Calculated properties

Calculations on NaCaMnBr5 (space group C2/c) with r2SCAN+U+rVV10 yield a cell volume per atom of 32 Å³ per atom. Calculations on BiY<sub>2</sub>H<sub>3</sub> (space group C2/m, #12) with r2SCAN yield a principal component of the electric field gradient at the bismuth site of 11.7 ×10²¹ V/m², a Bi quadrupolar asymmetry parameter η<sub>Q</sub> of 0.33, a Bi quadrupolar coupling magnitude of 119 MHz and a position of the highest-frequency peak in the bismuth NQR spectrum of 19.7 MHz. With r2SCAN+rVV10, we obtain for La4SbSeS2 (space group P2/m) a plasma energy of 3.00 eV, a Fermi velocity v<sub>F</sub> (rms) of 4.74 ×10⁵ m/s, a ρλ of 27.3 ×10⁻¹⁶ Ω m², a lowest free-carrier plasma energy of 2.76 eV, a Drude plasma energy (maximum over directions) of 3.26 eV and a ρλ along the most favorable axis of 23.3 ×10⁻¹⁶ Ω m². Calculations on Ba2Ag2In (space group Immm) with r2SCAN yield a shear modulus G of 13.7 GPa, a Young's modulus of 36.1 GPa, a Poisson coefficient of 0.32, a calculated density of 6.36 g cm⁻³, a bulk modulus (K) of 32.5 GPa and a Ranganathan–Ostoja-Starzewski anisotropy index of 0.50. With r2SCAN, we obtain for Pb<sub>2</sub>HgO<sub>6</sub>S (space group C2, #5) a hole effective mass perpendicular to the bc plane of 0.90 mₑ, a hole effective mass along the b axis of 1.7 mₑ and a hole effective mass along [001] of 6.1 mₑ. With r2SCAN, we obtain for CuTa<sub>2</sub> (space group I4/mcm, #140) a Fermi-level DOS projected onto Ta 5d orbitals (per eV per Ta atom) of 0.70 and a Fermi-level DOS projected onto Cu 3d orbitals (per eV per Cu atom) of 0.15. With r2SCAN+rVV10, we obtain for Sc(NO<sub>3</sub>)<sub>3</sub>·5H<sub>2</sub>O (space group P-1, #2) an energy above the hull (EAH) of 0.0 meV/atom, a cohesive energy of 3.99 eV atom⁻¹ and a calculated density of 2.00 g cm⁻³. Calculations on BeCs<sub>2</sub>Br<sub>4</sub> (space group P2<sub>1</sub>/m, #11) with r2SCAN+rVV10 yield a mean Bader charge on cesium atoms of 0.85 e, a mean Bader charge on beryllium atoms of 1.68 e and a mean Bader charge on bromine atoms of -0.85 e.